Calculated properties

orthorhombic Pb₃CdTe₂S₂ in Pmmm, no. 47 / r2SCAN+rVV10+SOC (remark: doubtful: the cell and its end members may not have kept one structure) / ΔE_mix vs. Pmmm Pb₃CdS₄ and Pmmm Pb₃CdTe₄: 112.0 meV/atom